First-principles data

At the HSE level, CrB-type manganese monoboride (biaxially strained by +1.6% in the (010) plane, cell otherwise fixed) shows a near-Fermi-level density of states (DOS, window half-width ≈ 0.2 eV) of 0.259 states/eV per atom, a spin polarisation in the vicinity of the Fermi level of -6.25 % and a highest spin moment of any atom of 2.730 Bohr magnetons.